DFT results

GaPTe2 in R-3m by AM05 -> mean atomic volume 23.7 Å3/atom
SrNi2Ga3 in P6/mmm by PBEsol -> K_0 96 GPa